{"compound": "K3Ac2BiS6", "space_group": "C2/m", "method": "r2SCAN+rVV10", "average QTAIM charge of K [e]": 0.81, "average QTAIM charge of Bi [e]": 1.37, "average QTAIM charge of Ac [e]": 2.06, "average QTAIM charge of S [e]": -1.32}
{"compound": "Ti2NbAlB8", "space_group": "P6/mmm", "method": "r²SCAN", "shear modulus μ [GPa]": 193, "Young's modulus (Y) [GPa]": 459, "Poisson's coefficient ν": 0.19, "density ρ [g cm⁻³]": 4.80, "K [GPa]": 242, "universal anisotropy factor AU": 0.57}
{"compound": "LiAg2Bi3S6", "space_group": "C2/m", "method": "r²SCAN", "sulfur 3p band centre (filled states only, valence band top at zero) [eV]": -2.96}
{"compound": "Sc3TaRh4", "space_group": "P4/mmm", "method": "r²SCAN", "calculated energy gap [eV]": 0.0}
{"compound": "Lu2WO6", "space_group": "P212121", "method": "r²SCAN", "electron effective mass along a [m0]": 5.8, "me* along b [m0]": 39, "electron effective mass along the c axis [m0]": 39}
{"compound": "LuBi2O4Cl", "space_group": "P4/mmm", "method": "r²SCAN", "lutetium electric field gradient (Vzz) [×10²¹ V/m²]": -3.36, "Lu quadrupolar asymmetry parameter ηQ": 0.00, "magnitude of the Lu quadrupole coupling constant [MHz]": 284, "highest Lu NQR frequency [MHz]": 60.8, "bismuth electric field gradient (Vzz) [×10²¹ V/m²]": -27.3, "Bi quadrupolar asymmetry parameter ηQ": 0.00}
{"compound": "HfZr2Ru3", "space_group": "P4/mmm", "method": "r²SCAN", "Fermi-level density of states [per eV per atom]": 0.22}
{"compound": "YHfPd2", "space_group": "R-3m", "method": "r²SCAN", "average QTAIM charge of Y [e]": 1.71, "average QTAIM charge of Hf [e]": 1.47, "average QTAIM charge of Pd [e]": -1.59}
{"compound": "KScGeSe3", "space_group": "P21/m", "method": "r2SCAN+rVV10", "potassium electric field gradient (Vzz) [×10²¹ V/m²]": -1.43, "K quadrupolar asymmetry parameter ηQ": 0.05, "magnitude of the K quadrupole coupling constant [MHz]": 2.09, "highest K NQR frequency [MHz]": 1.04, "scandium electric field gradient (Vzz) [×10²¹ V/m²]": -0.34, "Sc quadrupolar asymmetry parameter ηQ": 0.34}
{"compound": "Y8Mg2In", "space_group": "C2/m", "method": "r²SCAN", "Bader volume averaged over Y sites [Å³]": 27.0, "Bader volume averaged over Mg sites [Å³]": 32.6, "Bader volume averaged over In sites [Å³]": 47.0}
{"compound": "Y6GeTe5", "space_group": "C2/m", "method": "r2SCAN+rVV10", "Y 4d electron count per atom (filled states)": 2.2, "Ge 4s electron count per atom (filled states)": 1.3, "normalized first moment of the occupied Ge 4s projected density of states about EF [eV]": -8.81, "Ge 4p electron count per atom (filled states)": 3.2, "normalized first moment of the occupied Ge 4p projected density of states about EF [eV]": -2.36, "Te 5s electron count per atom (filled states)": 1.6}
{"compound": "CaPuBr4", "space_group": "C2/m", "method": "r2SCAN+rVV10", "μ_Pu [μB]": 5.49}